Simulation summary

crystal & symmetry & functional & RI at 589 nm (almost normal to the bc plane) & b-axis refractive index at 589 nm & refractive index at 3° from [001] at a wavelength of 589 nm \\
\hline
PbTcBr6 & C2/m & r2SCAN+rVV10 shifted to the HSE06 gap & 2.33 & 2.36 & 2.81 \\